Calculated properties

1. CH₃-functionalized a-SiO₂ with 4.1 Si-CH₃ sites per nm², C atom (in C11H20O2; bonded to 4 C; one of 2 alike) of reacted 2,2,6,6-tetramethyl-3,5-heptanedione (enol) (turned into C12H23O2 (with CH3 from the slab, on Si)), adsorption density 0.34 nm⁻²: PBEsol ΔSCF on r2SCAN+rVV10 geometries (remark: not checked against measurements; one small patch, and a learned potential made the glass; other products may be lower) core-level C 1s binding-energy shift (relative to C bonded to 4 C in gaseous Hthd, a mean over 2 such atoms) -1.15 eV
2. monoclinic hafnium dioxide [P2₁/c, No. 14], (C_O–Liᵢ) defect complex, charge +1, on the O site with 4 Hf at 2.14 to 2.25 Å, atom: C with 1 O at 1.63 Å, 4 Hf at 2.13 to 2.33 Å and 1 Li at 2.26 Å, part of the defect: HSE06 ΔSCF on r2SCAN geometries (remark: such values missed their lab check) C 1s core-level binding energy shift relative to interstitial C in charge state +4 -9.09 eV
3. amorphous Al2O3 with 7.2 OH per nm², C atom (bonded to H and 2 N; one of 2 alike) of intact adsorbed 1,2,4-triazole, coverage 0.90 per nm²: HSE06 ΔSCF on r2SCAN+rVV10 geometries (remark: not checked against measurements; one small patch, and a learned potential made the glass; the surface is metastable, as it has a lower form; less sure, as electrons probably drifted into a level that the hole pulls down) core-level C 1s binding-energy shift (relative to C bonded to H and 2 N in gaseous triazole, a mean over 2 such atoms) -0.28 eV